interstitial O near the interface of amorphous La2O3 on amorphous SiO2, 3.2 Å into the amorphous La2O3 from interface 1, bonded to 4 La + 1 O at charge +2, bonded to 4 La at charge -2
functional: TASK
remark: one site in one model; shallow levels aren't counted; includes a wider rearrangement of the stack; the defect moves or rebonds away from this site; its depth differs with its charge
stable charge with the Fermi level at the VBM of amorphous La2O3: 2 e
stable charge with the Fermi level at the CBM of amorphous La2O3: -2 e